DFT results

ScNi₄B₂ [I4₁/amd] / DFT-r2SCAN / V/N: 10.2 Å³/atom